Task: estimate the r2SCAN result for spinel Tm2CdS4.
Answer: mean atomic volume 24 A^3/atom

Q: What does r2SCAN give for Na3CaZnFe3O8 (P-4)?
A: The mean atomic volume is 13 A^3/atom.

Task: estimate the r2SCAN+rVV10 result for Na2MgSiS4 (I-4).
Answer: density 2.09 g/cc and E_coh 3.94 eV atom⁻¹

Q: What does r2SCAN give for cubic lithium zinc antimonide?
A: The mean atomic volume is 21 A^3/atom.

Q: What does r2SCAN give for Cr4Ti4N7 (P4/mmm)?
A: The mean atomic volume is 10 A^3/atom.

Q: What does r2SCAN+U give for Ba3Co2O6 (I4/mmm)?
A: The mean atomic volume is 16 A^3/atom.

Q: What does r2SCAN give for LaAgOSe (R-3m)?
A: The mean atomic volume is 21 A^3/atom.

Task: estimate the DD-r2SCANH with spin-orbit coupling result for Mg3ZnS4 (Pmn21).
Answer: lowest direct band-to-band transition energy minus band gap in DD-r2SCANH 0.00 eV

Q: What does r2SCAN+D4 give for ordered Si3I3.5Br3.5 (P1)?
A: The calculated E_gap is 2.7 eV.

Task: estimate the r2SCAN result for Ni2CoSiS4 (C2).
Answer: density 4.11 g/cc, decomposition energy (negative if stable) 69 meV atom⁻¹ and E_coh 4.33 eV atom⁻¹

Task: estimate the r2SCAN result for Rb2FeVO5 (P2_12_12_1).
Answer: calculated E_gap 2.6 eV

Task: estimate the HSE06 result for Na2Pt3S4 (R-3m).
Answer: calculated E_g (direct) 2.42 eV, density 5.94 g/cc and decomposition energy (negative if stable) 120 meV atom⁻¹

Q: What does r2SCAN+rVV10 give for GdMgAu2 (Fm-3m)?
A: The bulk elastic modulus is 93 GPa.

Task: estimate the r2SCANh result for Cs2Hf4O9 (C2/m).
Answer: calculated E_gap 5.8 eV

Task: estimate the r2SCAN result for FeCo2Pt (P4/mmm).
Answer: formation energy -0.2 eV atom⁻¹

Task: estimate the r2SCAN+rVV10 result for MnVOF3 (Amm2).
Answer: density 4.19 g/cc and E_coh 5.21 eV atom⁻¹

Task: estimate the PBE result for HfTiSi (P-62m).
Answer: formation energy -0.8 eV atom⁻¹

Task: estimate the PBE result for Ti3Ni7Al5 (R3m).
Answer: formation energy -0.6 eV atom⁻¹

Q: What does r2SCAN give for iron palladium (Cmmm)?
A: The mean atomic volume is 14 A^3/atom.

Task: estimate the r2SCAN+U result for Cr2O3F (P1).
Answer: decomposition energy (negative if stable) 37 meV atom⁻¹

Q: What does r2SCAN give for PdBe2 (Pnma)?
A: The bulk elastic modulus is 158 GPa.

Q: What does r2SCAN+U+rVV10 give for MnPO4·6H2O (Cc) (remark: the magnetic order is undecided)?
A: The net magnetization is 0.2 μB/atom.

Task: estimate the HSE06 result for KPdF3 (Pnma).
Answer: calculated E_g (direct) 3.93 eV, density 4.33 g/cc and decomposition energy (negative if stable) -4 meV atom⁻¹
Experimentally, it has a density of 4.4 g/cm³ (orthorhombic, GdFeO3 type, calculated from X-ray cell).

Task: estimate the PBEsol result for LiBO2 (Cmc21).
Answer: formation energy -2.4 eV atom⁻¹
Experimentally, LiBO2 (P21/c) has a formation enthalpy of -243.4 kcal/mol (298 K, solution calorimetry).